Formula & Symmetry & Method & Theoretical least direct gap by G0W0 with spin-orbit coupling [eV] & Theoretical excess of the least direct gap over the band gap by G0W0 with spin-orbit coupling [eV] \\
\hline
Ba2Mg3As2Te2 & P2/m & G0W0 from r²SCAN (with r²SCAN's spin-orbit coupling added) & 2.42 & 0.00 \\
LuScN2 & R-3m & G0W0 from r²SCAN (with r²SCAN's spin-orbit coupling added) & 1.74 & 0.85 \\
Sr2LuF7 & I4mm & G0W0 from r²SCAN (with r²SCAN's spin-orbit coupling added) & 9.93 & 0.03 \\
LiAgF4 & P21/c & G0W0 from r²SCAN (with r²SCAN's spin-orbit coupling added) & 4.58 & 0.19 \\
LuTaO4 & I41/a & G0W0 from r²SCAN (with r²SCAN's spin-orbit coupling added) & 6.61 & 0.12 \\
lutetium oxychloride & C2/m & G0W0 from r²SCAN (with r²SCAN's spin-orbit coupling added) & 6.71 & 0.02 \\
KBiP2S6 & P21 & G0W0 from r²SCAN (with r²SCAN's spin-orbit coupling added) & 2.96 & 0.18 \\
matlockite-type bismuth oxychloride & - & G0W0 from r²SCAN (with r²SCAN's spin-orbit coupling added) & 3.98 & 0.31 \\
lutetium carbodiimide & R-3c & G0W0 from r²SCAN (with r²SCAN's spin-orbit coupling added) & 6.49 & 0.13 \\
Ca2I2O7 & C2/m & G0W0 from r²SCAN (with r²SCAN's spin-orbit coupling added) & 5.11 & 0.07 \\
bismuthinite (bismuth sulfide) & Pnma & G0W0 from r²SCAN (with r²SCAN's spin-orbit coupling added) & 1.60 & 0.00 \\
Cs2Pt3S4 & Fmmm & G0W0 from r²SCAN (with r²SCAN's spin-orbit coupling added) & 2.86 & 0.14 \\
Cs2RaBaBr6 & Fm-3m & G0W0 from r²SCAN (with r²SCAN's spin-orbit coupling added) & 6.76 & 0.00 \\
antimony telluroiodide & P63mc & G0W0 from r²SCAN (with r²SCAN's spin-orbit coupling added) & 0.88 & 0.02 \\
BiMgO2I & P4mm & G0W0 from r²SCAN (with r²SCAN's spin-orbit coupling added) & 3.32 & 0.22 \\
BaGaAlTe4 & P4/nbm & G0W0 from r²SCAN (with r²SCAN's spin-orbit coupling added) & 1.91 & 0.00 \\